Formula & Symmetry & System & Method & Remark & Result & observed \\
\hline
orthorhombic Cr$_3$C$_2$ & - & pressurized to 3 GPa & r²SCAN & - & theoretical band gap 0.0 eV & Cr3C2 (Pnma) at ambient pressure: band gap 0 eV (metallic, no gap) \\
AgZnGaS$_3$ & Cm & -1% isotropic strain within the (001) plane & PBEsol & - & CBM effective mass 0.14 m₀ & - \\
Sn$_2$Zn$_3$Te$_2$O$_3$ & P1 & - & r2SCAN+D3(BJ)-ATM & - & reciprocal of the direction-averaged inverse hole effective mass 0.305 m₀ & - \\
CaGd2Zn6 & P6/mmm & - & MACE-MPA-0 (machine-learned potential) & - & E$_f$ -0.3 eV per atom & - \\
Ga$_4$Al$_2$P$_3$As$_3$ & Pm & +3.6% strain along the [100] axis, no transverse cell relaxation & LDA & - & reciprocal of the direction-averaged inverse hole effective mass 0.142 m₀ & - \\
Sr$_2$TiNbO$_6$ & I4/m & - & r2SCAN+rVV10 & - & density of states within about 0.2 eV of the Fermi energy 0.218 states/eV per atom & - \\
Gd3Al2Ge2 & Cmcm & - & PBE+U & - & average volume per atom 23 Å³/atom & - \\
In$_5$GaP$_2$As$_4$ & P4mm & - & HSE06 & doubtful: it includes the strain energy of another functional's geometry & E$_f$ 0.0 eV per atom & - \\
Zr$_3$AlN & Cmcm & - & r²SCAN & - & largest N–ligand distance in the first coordination shell 2.307 Å & - \\
Ni3Pt2Ag & Cm & - & SevenNet-0 (machine-learned potential) & without LO-TO splitting & highest Γ-point phonon frequency 231 cm^-1 & - \\
AuInGeSe$_2$S$_2$ & C2 & -1.6% strain applied along the [100] axis & PET-OMat-S (machine-learned potential) & - & average volume per atom 25 Å³/atom & - \\
LaPt$_4$Al$_2$ & I4/mmm & - & PBEsol & - & average volume per atom 17 Å³/atom & - \\
6R-TaSe$_2$ & - & +0.5% isotropic strain within the (0001) plane & r2SCAN+D3(BJ) & - & density of states within about 0.2 eV of the Fermi energy 0.605 states/eV per atom; strain energy E$_s$ 0.696 meV/atom; average in-plane stress (tensile positive) 0.988 GPa & - \\
Fe$_7$Ga & I4/mmm & - & PBEsol+DMFT & - & largest persistent d-electron local moment in the paramagnet 2.271 μB; highest instantaneous on-site magnetic moment of the d electrons 2.577 μB & - \\
CuZnF5 & C2/m & on the lattice of CuHgF5 & r²SCAN & - & magnetic moment per atom 0.3 μ_B/atom & - \\
Ni$_2$AuZn & I4/mmm & - & PET-OMat-S (machine-learned potential) & - & bulk modulus B 155 GPa & - \\